Simulation summary

According to HSE06 + transition-state theory with r2SCAN prefactors, an O vacancy in amorphous InGaZnO4 (cooled at 270 K/ps) (168-atom sample no. 5) (remark: a learned potential made the glass; not checked against measurements; corrected for the glass's own relaxation; a lower path may be missing) has a log₁₀(D / cm² s⁻¹) in charge state +2 at 100 °C of -15.8, a log₁₀(D / cm² s⁻¹) in charge state +2 at 200 °C of -13.0, a log₁₀(D / cm² s⁻¹) in charge state +2 at 300 °C of -11.2 and a log₁₀(D / cm² s⁻¹) in charge state +2 at 400 °C of -10.0.
According to HSE06 + transition-state theory with r2SCAN prefactors, amorphous indium gallium zinc oxide (In:Ga:Zn = 2:2:1 in atomic ratio) with interstitial hydrogen (model 8 (168 atoms/cell)) (remark: a learned potential made the glass; the activation energy is too high, to judge by measurements) has a log₁₀(D / cm² s⁻¹) in charge state +1 at 100 °C of -18.4, a log₁₀(D / cm² s⁻¹) in charge state +1 at 200 °C of -14.7, a log₁₀(D / cm² s⁻¹) in charge state +1 at 300 °C of -12.2 and a log₁₀(D / cm² s⁻¹) in charge state +1 at 400 °C of -10.5.
According to HISS + transition-state theory with r2SCAN prefactors, H interstitial in an amorphous In-Ga mixed oxide (In:Ga = 2:1 by moles of metal) (model 6 (180 atoms/cell)) (remark: a learned potential made the glass; the activation energy is too high, to judge by measurements) has a log₁₀(D / cm² s⁻¹) in charge state +1 at 100 °C of -21.7, a log₁₀(D / cm² s⁻¹) in charge state +1 at 200 °C of -17.4, a log₁₀(D / cm² s⁻¹) in charge state +1 at 300 °C of -14.5 and a log₁₀(D / cm² s⁻¹) in charge state +1 at 400 °C of -12.5.
According to HSE06 (relaxed in HSE06) + transition-state theory with r2SCAN prefactors, interstitial H in amorphous In-Ga oxide (In:Ga = 1:2) (180-atom sample no. 8) (remark: a learned potential made the glass; the activation energy is too high, to judge by measurements) has a log₁₀(D / cm² s⁻¹) in charge state +1 at 100 °C of -23.6, a log₁₀(D / cm² s⁻¹) in charge state +1 at 200 °C of -18.8, a log₁₀(D / cm² s⁻¹) in charge state +1 at 300 °C of -15.7 and a log₁₀(D / cm² s⁻¹) in charge state +1 at 400 °C of -13.4.
According to DD-PBE0 + transition-state theory with r2SCAN prefactors, H interstitial in an amorphous Ga-Zn mixed oxide (Ga:Zn = 2:1 by moles of metal) (model 4 (168 atoms/cell)) (remark: a learned potential made the glass; the activation energy is too high, to judge by measurements) has a log₁₀(D / cm² s⁻¹) in charge state +1 at 100 °C of -19.9, a log₁₀(D / cm² s⁻¹) in charge state +1 at 200 °C of -15.8, a log₁₀(D / cm² s⁻¹) in charge state +1 at 300 °C of -13.2 and a log₁₀(D / cm² s⁻¹) in charge state +1 at 400 °C of -11.3.
At the HSE06 (relaxed in HSE06) + transition-state theory with r2SCAN prefactors level, missing oxygen atom in the amorphous In2O3 network (model 4 (180 atoms/cell)) (remark: a learned potential made the glass; not checked against measurements) shows a log₁₀(D / cm² s⁻¹) in charge state +2 at 100 °C of -16.5, a log₁₀(D / cm² s⁻¹) in charge state +2 at 200 °C of -13.3, a log₁₀(D / cm² s⁻¹) in charge state +2 at 300 °C of -11.2 and a log₁₀(D / cm² s⁻¹) in charge state +2 at 400 °C of -9.7.
At the HISS + transition-state theory with r2SCAN prefactors level, O-vacancy defect in an a-In-Zn-O film composition of In:Zn = 1:5 (atomic) (model 4 (150 atoms/cell)) (remark: a learned potential made the glass; not checked against measurements; the highest saddle's energy is only estimated) shows a log₁₀(D / cm² s⁻¹) in charge state +2 at 100 °C of -17.9, a log₁₀(D / cm² s⁻¹) in charge state +2 at 200 °C of -14.2, a log₁₀(D / cm² s⁻¹) in charge state +2 at 300 °C of -11.9 and a log₁₀(D / cm² s⁻¹) in charge state +2 at 400 °C of -10.3.
According to HISS + transition-state theory with r2SCAN prefactors, oxygen vacancy in amorphous indium–gallium–zinc oxide (In:Ga:Zn atomic ratio 1:1:2) (model 1 (162 atoms/cell)) (remark: a learned potential made the glass; not checked against measurements; corrected for the glass's own relaxation) has a log₁₀(D / cm² s⁻¹) in charge state +2 at 100 °C of -20.0, a log₁₀(D / cm² s⁻¹) in charge state +2 at 200 °C of -15.6, a log₁₀(D / cm² s⁻¹) in charge state +2 at 300 °C of -12.9 and a log₁₀(D / cm² s⁻¹) in charge state +2 at 400 °C of -11.0.